At the DFT (LDA) level, Pb2Sn2SeS3 [Fmm2] (remark: doubtful: the cell and its end members may not have kept one structure) shows a formation energy referenced to the Pmm2 phases of PbSnS2 and PbSnSe2 of 4.175 meV atom⁻¹. At the DFT (LDA) level, ordered PbSnSe1.5S0.5 [I4/mmm, tetragonal] (remark: doubtful: the cell and its end members may not have kept one structure) shows a formation energy referenced to the Pmm2 phases of PbSnS2 and PbSnSe2 of 4.584 meV atom⁻¹.